| formula | space group | system | method | result |
|---|---|---|---|---|
| AuSeO₃ | P1̄, #2 | - | r2SCAN+rVV10 | lattice thermal conductivity κ_a at room temperature from r2SCAN BTE calculations 4.88 W/(m·K); lattice thermal conductivity along the b axis at room temperature (BTE, r2SCAN) 1.64 W/(m·K); κ_L,c(300 K) from DFT (r2SCAN) + phonon BTE 3.30 W/(m·K); phonon mean free path at 50% cumulative lattice thermal conductivity at room temperature (BTE, r2SCAN) 11.7 nm; average LTC at room temperature excluding isotope scattering, from r2SCAN Boltzmann transport calculations 3.41 W/(m·K); τ_4ph⁻¹/τ_tot⁻¹ for heat-carrying modes (r2SCAN-BTE, T = 300 K) 13.0 % |
| LiHg3 | P63/mmc | - | r²SCAN | volume 21.5 A^3/atom |
| YSc₂Sb | Cmcm, #63 | - | r²SCAN | transport spin polarization (negative if minority spins dominate) 0.00 %; ω_p,min over all directions 0.88 eV; max. eigenvalue of the ω_p tensor 1.18 eV; product of bulk resistivity and electron mean free path 72.7 10⁻¹⁶ Ω m²; ρ_0λ along the optimal transport axis 60.7 10⁻¹⁶ Ω m²; (ρλ)_max (worst axis) 96.8 10⁻¹⁶ Ω m² |
| BNN | P4bm, #100 | - | r²SCAN | volume 13.7 A^3/atom |
| Sc₂TaCo₃ | Cmmm, #65 | - | r2SCAN+rVV10 | shear modulus μ 83 GPa; elastic modulus 209 GPa |
| AgCd₂InS₄ | Cm, #8 | - | r2SCAN+rVV10 | mass per unit volume 4.85 g/cm3; E_compound − E_competing phases 27 meV per atom; cohesive energy (E_coh) 3.23 eV atom⁻¹ |
| ScCu₃Al₂ | P3̄m1, #164 | - | r²SCAN | bulk modulus B_0 110 GPa |
| Ba₃AgCd₂In | Cmcm, #63 | - | r²SCAN | volume 35.2 A^3/atom |
| Ca₅Ga₂As₆ | Pbam, #55 | - | Boltzmann equation in r2SCAN+rVV10 | proportion of κ_L due to wave-like phonon tunnelling at room temperature (Boltzmann equation, r2SCAN) 10.01 %; κ_L anisotropy (max/min) at room temperature from the r²SCAN phonon BTE 1.89; lowest principal lattice thermal conductivity at room temperature from the phonon Boltzmann equation with r2SCAN force constants 2.18 W/(m·K); average relative linewidth ⟨Γ/ω⟩ at room temperature from the r2SCAN phonon Boltzmann equation 1.44 %; isotropically averaged lattice contribution to the thermal conductivity at room temperature (vdW-corrected r2SCAN) 2.86 W/(m·K) |
| YMo₂Fe₅Co₅ | P1̄, #2 | - | r²SCAN | volume 13.3 A^3/atom |
| ScNbGe | P4/nmm | - | r²SCAN | mass per unit volume 6.13 g/cm3; E_compound − E_competing phases -28 meV per atom; cohesive energy (E_coh) 5.50 eV atom⁻¹; total DOS at the Fermi energy 0.45 per eV per atom |
| ZnPtF₆ | R3̄, #148 | temperature: 300 | r²SCAN | κ_L,c(300 K) from DFT (r2SCAN) + phonon BTE 8.61 W/(m·K) |
| Bi2AlSe4Br | C2/m | - | r2SCAN+rVV10 | heat of formation -0.68 eV atom⁻¹ |
| CdInSbTe | R3m | temperature: 300 | Boltzmann equation in the hybrid HSE06 | HSE06-BTE ⟨κ_l⟩ at room temperature 6.58 W/(m·K); lowest directional lattice thermal conductivity at room temperature from the Boltzmann transport equation with HSE06 6.24 W/(m·K); anisotropy factor κ_lat(max)/κ_lat(min) at room temperature from the BTE with the HSE06 hybrid functional 1.08; avg. phonon linewidth/frequency (300 K, BTE, HSE06) 1.39 %; HSE06 BTE fraction of phonon thermal conductivity arising from intermode tunneling at room temperature 0.76 % |
| Cu₂MgSiSe₃S | Cm, #8 | - | r2SCAN+rVV10 | heat of formation -0.68 eV atom⁻¹ |
| Mn3Al10 | P63/mmc | - | r²SCAN | magnetic moment per atom 0.00 μB per atom |
| In₅P₃Te₃ | Pc, #7 | - | r²SCAN | heat of formation -0.40 eV atom⁻¹ |
| CrTiVTe₄ | Cm, #8 | - | r²SCAN | bulk modulus B_0 51 GPa |
| Na₂HgF₆ | Pnnm, #58 | - | r²SCAN | shear modulus μ 7 GPa; elastic modulus 18 GPa |
| Y₂FeCrO₆ | P2₁/c, #14 | - | r2SCAN+U | E_compound − E_competing phases 3 meV per atom |
| Rh₄GeSb₃ | Pm, #6 | - | r²SCAN | mass per unit volume 9.93 g/cm3; E_compound − E_competing phases 11 meV per atom; cohesive energy (E_coh) 4.70 eV atom⁻¹; total DOS at the Fermi energy 0.38 per eV per atom |
| V₂Ni | P4₂/mnm, #136 | - | r²SCAN | calculated energy band gap 0.00 eV |
| HfNbB₄ | Immm, #71 | - | r²SCAN | volume 9.6 A^3/atom |
| CsCl-type YbPd | - | (211) facet | r²SCAN | work function Φ 2.99 eV |